Relaxed structures from a DFT study of N on Si's site at the C core of the Frank partial of vacancy type in SiC (P63mc)

They can include metastable forms and reference structures, such as a clean host or a free molecule. Learned potentials proposed many of the starting structures, and made any amorphous part.

The defect in the dipole's cell (C360NSi359, charge -1), relaxed in r2SCAN:
720
Lattice="15.9459 -19.0004 0.0069 16.0182 19.0004 0.1043 0 0 12.3107" pbc="T T T"
C 17.715 -11.621 0.032
C 15.94 -9.071 0.032
C 14.21 -6.496 0.036
Si 21.259 -10.866 0.055
C 21.255 -8.978 0.058
Si 19.476 -8.422 0.053
Si 24.802 -8.036 0.067
C 19.487 -6.536 0.067
Si 15.992 -5.929 0.057
Si 21.242 -5.858 0.073
C 16.046 -4.06 0.087
C 21.26 -3.992 0.089
Si 12.585 -3.36 0.065
Si 17.806 -3.434 0.098
C 17.884 -1.562 0.135
C 12.751 -1.536 0.129
Si 11.056 -0.903 0.144
Si 16.143 -0.936 0.138
Si 21.363 -0.91 0.143
C 8.973 2.837 0.13
Si 5.377 2.995 0.091
C 14.283 3.404 0.14
C 19.486 3.423 0.144
Si 10.715 3.73 0.139
Si 21.242 3.991 0.139
Si 16.021 4.054 0.135
C 10.683 5.597 0.109
Si 7.103 5.768 0.084
C 16.004 5.928 0.113
C 21.27 5.851 0.102
Si 12.449 6.368 0.109
Si 17.764 6.573 0.108
C 7.123 7.676 0.067
C 12.467 8.25 0.091
C 17.767 8.465 0.087
Si 10.66 8.684 0.085
Si 15.989 9.078 0.087
C 10.666 10.567 0.065
C 11.033 0.888 0.203
C 16.117 0.929 0.167
Si 14.374 1.543 0.172
Si 19.535 1.554 0.206
C 21.272 0.919 0.292
Si 9.205 0.97 0.278
C 8.052 -3.366 1.337
C 25.255 0.464 1.349
Si 7.996 -5.254 1.428
Si 4.454 -2.243 1.442
C 16.763 -16.743 1.51
C 13.227 -14.038 1.515
Si 15.028 -13.486 1.534
C 9.728 -11.107 1.517
Si 13.287 -10.828 1.54
C 7.949 -8.399 1.493
Si 11.523 -8.164 1.53
C 11.538 -6.287 1.539
C 6.181 -5.675 1.476
Si 9.878 -3.081 1.548
C 2.621 -2.925 1.464
Si 24.232 -1.102 1.539
C 4.309 -0.418 1.456
Si 0.763 0.327 1.475
Si 27.18 0.53 1.49
Si 2.652 2.896 1.529
C 18.605 -14.174 1.557
Si 20.393 -13.472 1.585
C 15.041 -11.568 1.553
C 20.393 -11.548 1.593
Si 18.604 -10.978 1.577
C 18.599 -9.08 1.586
C 13.273 -8.939 1.551
C 23.928 -8.737 1.605
Si 16.833 -8.451 1.577
Si 22.122 -8.295 1.601
C 16.853 -6.563 1.595
C 22.123 -6.427 1.61
Si 18.617 -5.93 1.608
Si 13.353 -5.843 1.575
Si 23.871 -5.706 1.602
C 18.656 -4.058 1.631
C 13.418 -3.994 1.613
C 23.849 -3.885 1.597
Si 15.197 -3.42 1.629
Si 20.404 -3.399 1.636
Si 25.502 -2.974 1.594
C 29.108 -2.934 1.575
C 30.868 -0.305 1.567
C 27.358 2.52 1.574
C 6.327 2.626 1.571
Si 29.181 3.025 1.595
Si 7.985 3.358 1.642
Si 23.871 3.799 1.577
C 8.047 5.272 1.623
C 23.927 5.644 1.588
Si 25.749 5.998 1.605
Si 9.77 6.11 1.642
Si 15.116 6.533 1.649
Si 20.409 6.51 1.638
C 9.802 7.994 1.626
Si 7.982 8.383 1.611
C 15.121 8.42 1.63
C 20.415 8.391 1.618
Si 23.992 8.715 1.605
Si 13.327 8.939 1.627
Si 18.654 9.082 1.622
C 13.321 10.84 1.608
C 18.645 10.98 1.606
Si 11.513 11.299 1.604
Si 22.207 11.416 1.6
Si 16.858 11.634 1.605
C 11.499 13.215 1.592
C 16.841 13.548 1.589
Si 13.221 14.089 1.586
Si 18.639 14.18 1.584
Si 14.97 16.757 1.571
C 15.29 -1.556 1.674
C 20.497 -1.539 1.675
C 10.083 -1.269 1.68
Si 13.559 -0.925 1.688
Si 18.739 -0.934 1.678
C 13.541 0.918 1.713
C 18.692 0.93 1.733
Si 16.952 1.563 1.706
C 11.66 3.304 1.682
C 16.889 3.439 1.677
C 22.085 3.361 1.683
Si 13.39 3.979 1.675
Si 18.634 4.057 1.678
C 13.362 5.833 1.651
C 18.635 5.933 1.65
C 8.902 -0.288 1.775
Si 11.778 1.482 1.755
Si 22.163 1.517 1.87
C 7.651 -0.708 2.421
Si 7.231 -2.592 2.835
Si 24.473 1.276 2.834
C 14.028 -16.69 3.029
Si 15.864 -16.093 3.048
Si 8.853 -7.865 3.031
C 8.849 -5.972 3
Si 5.325 -4.934 3.009
C 5.373 -2.983 2.973
C 1.673 -0.313 3.019
Si 3.548 0.307 2.955
N 7.148 0.351 3.027
C 15.905 -14.165 3.073
Si 17.706 -13.541 3.093
Si 12.378 -13.301 3.055
C 17.715 -11.62 3.112
C 12.382 -11.389 3.074
Si 15.942 -10.965 3.098
Si 21.26 -10.864 3.14
Si 10.637 -10.579 3.059
C 15.94 -9.07 3.109
C 21.255 -8.977 3.138
C 10.606 -8.692 3.063
Si 14.185 -8.372 3.096
Si 19.476 -8.422 3.13
Si 24.802 -8.035 3.145
C 14.21 -6.495 3.113
C 19.488 -6.535 3.145
C 24.805 -6.164 3.14
Si 15.992 -5.929 3.134
Si 10.679 -5.6 3.077
Si 26.526 -5.267 3.138
C 10.736 -3.744 3.114
Si 22.997 -3.312 3.135
C 26.495 -3.338 3.132
Si 28.159 -2.333 3.109
C 23.159 -1.416 3.109
C 28.048 -0.271 3.055
Si 29.948 0.356 3.099
C 3.571 2.265 3.055
Si 5.389 3.003 3.067
C 24.69 3.093 3.096
Si 26.538 3.322 3.12
C 5.35 4.963 3.142
C 26.596 5.243 3.142
Si 23.069 6.327 3.138
C 23.073 8.198 3.142
C 10.666 10.567 3.146
C 21.308 10.846 3.141
C 15.976 10.98 3.149
Si 14.177 11.553 3.144
Si 19.544 11.594 3.142
C 14.15 13.493 3.128
C 19.539 13.513 3.125
Si 15.933 14.192 3.124
C 15.9 16.118 3.112
Si 17.731 16.762 3.1
Si 21.242 -5.858 3.151
C 16.046 -4.059 3.163
C 21.26 -3.992 3.167
Si 17.805 -3.434 3.174
Si 12.565 -3.347 3.152
C 17.883 -1.561 3.211
C 12.699 -1.519 3.23
Si 16.142 -0.935 3.212
Si 21.363 -0.91 3.22
C 16.117 0.93 3.24
Si 14.374 1.544 3.24
C 8.95 2.863 3.187
C 14.284 3.405 3.214
C 19.486 3.424 3.221
Si 10.694 3.725 3.208
Si 21.242 3.992 3.217
Si 16.021 4.055 3.211
C 10.68 5.598 3.185
Si 7.107 5.77 3.154
C 16.004 5.929 3.19
C 21.27 5.851 3.18
Si 12.445 6.367 3.187
Si 17.764 6.573 3.185
C 7.124 7.679 3.153
C 12.467 8.25 3.17
C 17.767 8.465 3.165
Si 10.66 8.685 3.162
Si 21.32 8.957 3.153
Si 15.989 9.078 3.165
Si 10.982 -0.873 3.259
C 10.934 0.908 3.294
Si 8.984 0.971 3.315
Si 19.536 1.554 3.282
C 21.272 0.919 3.369
C 25.255 0.464 4.428
Si 7.985 -5.25 4.523
C 8.02 -3.354 4.452
C 2.642 -2.887 4.538
Si 4.478 -2.275 4.517
C 4.438 -0.319 4.529
Si 0.769 0.33 4.546
Si 6.186 0.431 4.466
C 16.767 -16.743 4.587
C 18.605 -14.178 4.635
C 13.227 -14.038 4.593
Si 15.026 -13.486 4.611
C 15.04 -11.568 4.631
C 9.728 -11.106 4.594
Si 13.286 -10.828 4.617
C 13.273 -8.939 4.628
C 7.947 -8.399 4.57
Si 11.523 -8.164 4.607
C 11.539 -6.288 4.615
C 6.174 -5.678 4.555
Si 24.232 -1.101 4.616
C 30.873 -0.303 4.648
Si 27.18 0.53 4.569
Si 2.654 2.892 4.587
Si 14.973 16.758 4.647
Si 20.386 -13.465 4.666
C 20.39 -11.545 4.681
Si 18.601 -10.976 4.658
C 18.598 -9.079 4.664
C 23.928 -8.737 4.685
Si 16.833 -8.45 4.654
Si 22.122 -8.294 4.68
C 16.853 -6.563 4.671
C 22.124 -6.427 4.688
Si 18.618 -5.93 4.685
Si 13.354 -5.843 4.65
Si 23.872 -5.705 4.68
C 18.657 -4.058 4.708
C 13.42 -3.995 4.684
C 23.849 -3.885 4.676
Si 15.198 -3.42 4.704
Si 20.405 -3.399 4.713
Si 9.838 -3.046 4.651
Si 25.503 -2.974 4.672
C 29.11 -2.933 4.654
C 15.293 -1.555 4.746
C 6.277 2.39 4.667
C 27.357 2.52 4.652
Si 29.18 3.026 4.672
Si 8.011 3.313 4.71
Si 23.871 3.799 4.654
Si 13.394 3.981 4.747
C 8.019 5.229 4.708
C 23.927 5.644 4.666
C 13.364 5.835 4.728
C 18.635 5.933 4.728
Si 25.749 5.998 4.682
Si 9.767 6.095 4.716
Si 15.118 6.534 4.726
Si 20.41 6.51 4.716
C 9.795 7.984 4.704
Si 7.981 8.384 4.69
C 15.121 8.421 4.708
C 20.416 8.392 4.696
Si 23.992 8.716 4.682
Si 13.327 8.94 4.704
Si 18.654 9.081 4.7
C 13.321 10.841 4.687
C 18.646 10.98 4.684
Si 11.514 11.3 4.682
Si 22.205 11.414 4.678
Si 16.862 11.639 4.682
C 11.5 13.216 4.671
C 16.849 13.561 4.666
Si 13.222 14.09 4.664
Si 18.65 14.188 4.66
C 20.498 -1.539 4.751
C 9.949 -1.215 4.836
Si 13.564 -0.921 4.755
Si 18.739 -0.933 4.754
C 13.546 0.922 4.777
C 18.693 0.931 4.809
Si 11.786 1.49 4.788
Si 16.953 1.563 4.779
C 11.663 3.311 4.751
C 16.889 3.439 4.753
C 22.085 3.361 4.761
Si 18.634 4.058 4.755
Si 22.163 1.517 4.948
C 8.749 -0.148 5.095
C 7.312 -0.6 5.558
Si 7.192 -2.52 5.945
Si 24.472 1.276 5.912
C 14.03 -16.689 6.106
Si 15.864 -16.092 6.124
Si 12.377 -13.301 6.132
Si 10.636 -10.58 6.136
C 10.607 -8.694 6.14
Si 8.855 -7.869 6.107
C 8.853 -5.979 6.076
Si 10.681 -5.601 6.149
Si 5.325 -4.942 6.09
C 5.358 -2.994 6.061
C 1.7 -0.313 6.09
C 28.05 -0.27 6.133
Si 3.531 0.33 6.077
C 3.559 2.264 6.143
C 15.904 -14.166 6.151
Si 17.704 -13.544 6.17
C 17.713 -11.624 6.19
C 12.382 -11.389 6.152
Si 15.941 -10.966 6.175
Si 21.26 -10.864 6.219
C 15.941 -9.071 6.187
C 21.257 -8.978 6.217
Si 14.185 -8.372 6.173
Si 19.477 -8.423 6.208
Si 24.802 -8.036 6.223
C 14.211 -6.496 6.188
C 19.488 -6.536 6.223
C 24.805 -6.164 6.219
Si 15.993 -5.93 6.21
Si 21.243 -5.858 6.228
Si 26.527 -5.266 6.216
C 16.047 -4.06 6.238
C 21.26 -3.992 6.244
C 10.743 -3.743 6.181
Si 12.575 -3.354 6.224
Si 22.997 -3.312 6.213
C 26.496 -3.337 6.21
Si 28.16 -2.332 6.187
C 23.159 -1.416 6.186
Si 29.951 0.357 6.177
Si 5.358 2.984 6.174
C 24.69 3.093 6.174
Si 26.537 3.322 6.198
C 5.358 4.923 6.206
C 26.595 5.243 6.219
Si 7.107 5.76 6.235
Si 23.069 6.327 6.215
C 7.123 7.668 6.23
C 23.073 8.198 6.219
C 12.467 8.251 6.247
C 17.767 8.466 6.243
Si 10.658 8.681 6.24
Si 21.32 8.957 6.231
Si 15.99 9.081 6.242
C 10.666 10.564 6.223
C 21.307 10.846 6.22
C 15.978 10.984 6.226
Si 14.178 11.554 6.221
Si 19.543 11.594 6.22
C 14.153 13.496 6.205
C 19.538 13.514 6.204
Si 15.937 14.194 6.203
C 15.909 16.122 6.189
Si 17.737 16.761 6.184
Si 17.807 -3.434 6.251
C 17.886 -1.561 6.286
C 12.724 -1.527 6.294
Si 11.02 -0.891 6.32
Si 16.146 -0.935 6.285
Si 21.363 -0.91 6.297
C 16.121 0.93 6.313
Si 14.379 1.546 6.309
C 8.977 2.861 6.276
C 14.285 3.406 6.29
C 19.486 3.424 6.298
Si 10.728 3.742 6.284
Si 21.242 3.991 6.294
Si 16.023 4.056 6.288
C 10.682 5.601 6.263
C 16.005 5.929 6.268
C 21.27 5.851 6.257
Si 12.451 6.371 6.263
Si 17.765 6.573 6.263
C 11.063 0.901 6.372
C 21.271 0.919 6.446
Si 19.535 1.554 6.359
Si 9.265 1.029 6.454
C 8.04 -3.367 7.519
Si 6.287 0.32 7.492
C 25.253 0.464 7.505
C 7.948 -8.401 7.647
C 6.18 -5.676 7.633
Si 7.996 -5.253 7.595
C 2.641 -2.889 7.622
Si 4.477 -2.294 7.604
C 4.483 -0.335 7.606
Si 0.779 0.332 7.629
Si 27.179 0.531 7.646
C 16.767 -16.743 7.666
C 18.605 -14.182 7.713
C 13.226 -14.038 7.67
Si 15.025 -13.486 7.689
Si 20.391 -13.487 7.744
C 15.039 -11.568 7.708
C 9.728 -11.108 7.672
Si 18.603 -10.983 7.734
Si 13.286 -10.829 7.695
C 18.601 -9.084 7.742
C 13.274 -8.939 7.705
Si 16.834 -8.453 7.732
Si 11.524 -8.165 7.684
C 16.855 -6.564 7.748
C 11.542 -6.289 7.689
Si 13.357 -5.846 7.726
Si 9.859 -3.063 7.718
Si 25.502 -2.973 7.75
C 29.113 -2.931 7.731
Si 24.231 -1.101 7.694
C 30.884 -0.302 7.722
C 6.322 2.329 7.706
C 27.357 2.52 7.729
Si 2.644 2.896 7.68
Si 29.18 3.026 7.75
Si 23.87 3.799 7.732
C 23.926 5.644 7.744
C 11.501 13.215 7.748
C 16.851 13.562 7.746
Si 13.224 14.09 7.741
Si 18.652 14.185 7.741
Si 14.977 16.76 7.726
C 20.395 -11.563 7.752
C 23.928 -8.74 7.762
Si 22.123 -8.293 7.757
C 22.125 -6.426 7.765
Si 18.618 -5.931 7.763
Si 23.872 -5.705 7.757
C 18.657 -4.059 7.785
C 13.426 -3.998 7.759
C 23.849 -3.884 7.753
Si 15.204 -3.423 7.78
Si 20.405 -3.399 7.79
C 15.304 -1.558 7.821
C 20.499 -1.539 7.829
Si 13.58 -0.925 7.83
Si 18.74 -0.934 7.831
Si 8.027 3.312 7.795
C 11.673 3.314 7.833
C 16.889 3.439 7.831
C 22.084 3.361 7.838
Si 13.404 3.987 7.828
Si 18.634 4.057 7.832
C 8.021 5.22 7.784
C 13.367 5.838 7.806
C 18.635 5.933 7.805
Si 25.749 5.998 7.76
Si 9.77 6.095 7.797
Si 15.12 6.536 7.804
Si 20.41 6.51 7.794
C 9.795 7.98 7.782
Si 7.98 8.38 7.768
C 15.122 8.423 7.785
C 20.416 8.392 7.774
Si 23.992 8.714 7.759
Si 13.328 8.94 7.782
Si 18.655 9.082 7.778
C 13.322 10.841 7.764
C 18.646 10.982 7.763
Si 11.514 11.299 7.759
Si 22.207 11.414 7.756
Si 16.863 11.64 7.761
C 10.04 -1.233 7.887
C 13.58 0.918 7.861
C 18.693 0.93 7.886
Si 11.845 1.501 7.887
Si 16.953 1.563 7.857
Si 22.162 1.517 8.026
C 8.842 -0.214 8.057
C 7.518 -0.708 8.401
Si 7.243 -2.54 9.023
Si 24.472 1.276 8.99
C 8.86 -5.987 9.15
C 5.383 -2.972 9.14
C 14.029 -16.689 9.182
Si 15.863 -16.092 9.205
C 15.903 -14.166 9.226
Si 12.377 -13.302 9.21
C 12.382 -11.39 9.229
Si 10.637 -10.582 9.214
C 10.609 -8.697 9.217
Si 14.186 -8.373 9.25
Si 8.858 -7.873 9.184
Si 10.687 -5.605 9.225
Si 5.337 -4.935 9.171
C 1.713 -0.312 9.164
C 28.049 -0.27 9.207
Si 3.553 0.333 9.177
C 3.568 2.258 9.219
Si 17.702 -13.545 9.25
C 17.711 -11.624 9.265
Si 15.94 -10.967 9.252
Si 21.261 -10.865 9.291
C 15.941 -9.072 9.264
C 21.258 -8.979 9.291
Si 19.477 -8.424 9.286
Si 24.802 -8.036 9.3
C 14.212 -6.498 9.265
C 19.488 -6.537 9.3
C 24.805 -6.164 9.295
Si 15.994 -5.931 9.288
Si 21.243 -5.858 9.306
Si 26.527 -5.266 9.292
C 16.049 -4.061 9.316
C 21.259 -3.992 9.322
C 10.754 -3.748 9.255
Si 12.584 -3.359 9.3
Si 17.808 -3.435 9.328
Si 22.996 -3.311 9.29
C 26.496 -3.336 9.286
Si 28.16 -2.332 9.264
C 23.158 -1.415 9.264
Si 29.949 0.357 9.251
Si 5.372 2.936 9.259
C 24.69 3.093 9.251
Si 26.537 3.322 9.276
C 5.369 4.895 9.273
C 26.595 5.243 9.297
C 10.68 5.597 9.342
Si 7.109 5.751 9.316
C 16.006 5.929 9.346
C 21.269 5.851 9.335
Si 23.069 6.326 9.293
Si 12.451 6.37 9.342
Si 17.766 6.573 9.341
C 7.123 7.661 9.306
C 23.073 8.198 9.297
C 12.466 8.25 9.325
C 17.768 8.466 9.321
Si 10.658 8.68 9.319
Si 21.321 8.957 9.309
Si 15.991 9.081 9.321
C 10.666 10.564 9.3
C 21.308 10.846 9.297
C 15.978 10.984 9.303
Si 14.178 11.554 9.299
Si 19.546 11.596 9.299
C 14.154 13.497 9.283
C 19.546 13.52 9.283
Si 15.937 14.195 9.283
C 15.909 16.124 9.268
Si 17.738 16.762 9.269
C 17.89 -1.562 9.364
C 12.747 -1.533 9.37
Si 11.052 -0.898 9.398
Si 16.152 -0.936 9.364
Si 21.362 -0.91 9.376
C 11.063 0.898 9.433
C 16.128 0.929 9.396
Si 14.391 1.546 9.398
Si 19.533 1.553 9.438
C 8.966 2.842 9.355
C 14.288 3.406 9.37
C 19.485 3.423 9.376
Si 10.727 3.738 9.367
Si 21.241 3.991 9.372
Si 16.026 4.056 9.367
C 21.27 0.919 9.525
Si 9.257 1.005 9.53
C 8.06 -3.396 10.584
C 25.254 0.464 10.582
C 16.767 -16.743 10.74
C 13.226 -14.038 10.748
C 9.729 -11.108 10.75
C 7.95 -8.402 10.725
C 6.185 -5.679 10.711
Si 8.004 -5.27 10.67
C 2.642 -2.885 10.701
Si 4.48 -2.283 10.694
C 4.431 -0.326 10.73
Si 0.767 0.331 10.707
Si 27.18 0.53 10.723
C 18.604 -14.181 10.785
Si 15.026 -13.487 10.767
Si 20.387 -13.476 10.812
C 15.04 -11.568 10.786
C 20.391 -11.552 10.815
Si 18.602 -10.978 10.807
Si 13.287 -10.829 10.773
C 18.599 -9.08 10.819
C 13.275 -8.94 10.783
C 23.929 -8.739 10.837
Si 16.833 -8.451 10.81
Si 22.123 -8.294 10.834
Si 11.525 -8.168 10.761
C 16.853 -6.563 10.827
C 22.124 -6.427 10.843
C 11.545 -6.294 10.766
Si 18.617 -5.931 10.841
Si 13.358 -5.848 10.804
Si 23.872 -5.705 10.835
C 13.429 -4.001 10.837
C 23.849 -3.885 10.83
Si 9.868 -3.062 10.788
Si 25.502 -2.974 10.827
C 29.11 -2.933 10.807
Si 24.231 -1.101 10.772
C 30.872 -0.303 10.791
C 6.298 2.35 10.825
C 27.357 2.52 10.807
Si 2.652 2.892 10.773
Si 29.18 3.026 10.828
Si 23.87 3.799 10.81
C 23.927 5.644 10.821
Si 25.749 5.997 10.838
Si 7.98 8.382 10.845
Si 23.992 8.714 10.837
C 13.322 10.84 10.841
C 18.647 10.982 10.84
Si 11.514 11.3 10.836
Si 22.208 11.413 10.834
Si 16.863 11.639 10.839
C 11.5 13.216 10.824
C 16.851 13.562 10.824
Si 13.222 14.09 10.819
Si 18.653 14.189 10.822
Si 14.972 16.759 10.804
C 18.656 -4.058 10.864
Si 15.206 -3.423 10.858
Si 20.404 -3.399 10.869
C 15.311 -1.559 10.899
C 20.497 -1.539 10.908
C 10.038 -1.227 10.936
Si 13.59 -0.928 10.91
Si 18.738 -0.934 10.912
C 13.57 0.916 10.94
Si 16.953 1.562 10.941
Si 8.026 3.301 10.9
C 11.669 3.309 10.913
C 16.888 3.438 10.911
C 22.085 3.361 10.916
Si 13.4 3.983 10.907
Si 18.634 4.057 10.911
C 8.02 5.214 10.864
C 13.366 5.835 10.884
C 18.635 5.933 10.883
Si 9.769 6.092 10.879
Si 15.119 6.534 10.881
Si 20.41 6.51 10.872
C 9.795 7.98 10.86
C 15.122 8.421 10.862
C 20.416 8.392 10.852
Si 13.328 8.939 10.86
Si 18.655 9.082 10.856
Si 6.113 0.44 11.035
C 18.692 0.93 10.967
Si 11.826 1.494 10.974
C 8.837 -0.158 11.06
Si 22.162 1.517 11.103
C 7.469 -0.71 11.291
Si 7.227 -2.529 12.029
Si 24.473 1.276 12.067
C 8.86 -5.99 12.23
Si 5.333 -4.93 12.245
C 5.381 -2.982 12.208
C 1.657 -0.313 12.233
C 14.029 -16.69 12.26
Si 15.865 -16.093 12.283
C 15.906 -14.165 12.304
Si 17.707 -13.543 12.327
Si 12.378 -13.302 12.288
C 12.383 -11.39 12.307
Si 15.942 -10.966 12.33
Si 10.638 -10.581 12.292
C 10.61 -8.696 12.296
Si 14.185 -8.372 12.329
Si 8.858 -7.874 12.263
Si 10.688 -5.609 12.299
C 10.757 -3.757 12.325
Si 28.159 -2.333 12.342
C 23.159 -1.416 12.342
C 28.049 -0.27 12.286
Si 3.513 0.306 12.319
Si 29.95 0.356 12.33
C 3.562 2.264 12.307
C 24.69 3.093 12.329
C 5.345 4.956 12.332
C 15.899 16.117 12.344
C 24.805 -6.164 12.373
Si 26.526 -5.267 12.37
Si 22.997 -3.312 12.368
C 26.495 -3.337 12.364
Si 26.537 3.322 12.353
C 26.596 5.243 12.375
Si 23.069 6.327 12.371
C 23.074 8.198 12.376
Si 21.321 8.957 12.387
C 21.308 10.845 12.375
C 15.976 10.98 12.379
Si 14.177 11.552 12.377
Si 19.545 11.596 12.376
C 14.15 13.493 12.36
C 19.543 13.515 12.36
Si 15.933 14.191 12.361
Si 17.728 16.762 12.353
